[r2SCAN+rVV10] ZnSe(100) grown on ZnSb(100): work of separation W_sep = 1.12 J/m^2, shortest interatomic distance across the interface = 2.45 Å, interfacial dipole = 1.12 eV
[a dielectric-dependent hybrid + SOC] β-Al0.5In0.25Ga1.25O3/β-(Al0.375Ga0.625)2O3 interface, strained to β-Ga2O3 (010): E_c(second layer) - E_c(first layer) = 0.542 eV, calculated E_g(first layer) = 5.172 eV, calculated E_g(second layer) = 5.781 eV
[r2SCAN+rVV10] Na(110) on a polar orthorhombic hafnia-type HfO2(100) substrate: interfacial distance = 1.47 Å
[r2SCAN+rVV10] RuAl(110) on NbC(001) (rock salt structure): work of separation W_sep = 2.99 J/m^2, work of adhesion (capped at twice the metal surface energy) = 2.99 J/m^2, Young's contact angle = 84 deg, interfacial distance = 1.62 Å
[r2SCAN+rVV10] R-3m B6P(01-12) on F-43m ZnS(110): work of separation W_sep = 1.83 J/m^2, shortest interatomic distance across the interface = 1.91 Å, interfacial dipole = 0.45 eV
[r2SCAN+rVV10] CsH(110) grown on SnSe(100) (Pnma): work of separation W_sep = 0.44 J/m^2, shortest interatomic distance across the interface = 1.94 Å, interfacial dipole = -2.05 eV
[r2SCAN+rVV10 with HSE06 band edges] film of Ba2PdF6(100) on ZnGa2O4(100): E_v(film) - E_v(substrate) = 0.39 eV, E_c(film) - E_c(substrate) = -0.01 eV
[r2SCAN with HSE06 band edges] VB2 contact to GaAs(100) (remark: this method failed its lab check): E_c − E_F at the interface = 0.73 eV, E_F − E_v at the interface = 0.49 eV
[r2SCAN+rVV10] Pm-3m ScAl3(110) on I-43d Sc4C3(110): shortest interatomic distance across the interface = 1.94 Å
[r²SCAN] interfacial gallium impurity on silicon lattice sites, NiSi(101) on Si(111), 1.95×10¹⁴ per cm² (remark: an idealized interface; this method failed its lab check): energy on the substitutional site in the interior of Si relative to the main interface site = 0.98 eV, energy for Si-site substitution in the sixth atomic plane of Si with respect to the main interfacial site = 0.94 eV, energy at the substitutional site in the third Si atomic layer relative to the main interface site = 0.76 eV, energy of the substitutional solute in the first atomic layer on the Si side, relative to the primary interface site = 0.60 eV, energy change on moving the impurity from the main interface site to the Si site in the first atomic layer of NiSi = 0.00 eV, energy for Si-site substitution in the second NiSi atomic layer with respect to the main interfacial site = 0.20 eV
[r²SCAN] ScB12 contact to SiGe(110): interface energy per unit area = 1.58 J/m^2
[a dielectric-dependent hybrid + SOC] Sr0.5Pb0.5SnO3/Ba0.5Ca0.5ZrO3 interface, strained to Sr0.5Pb0.5SnO3 (001) (remark: this method failed a lab check: barrier for electrons): E_c(second layer) - E_c(first layer) = 1.292 eV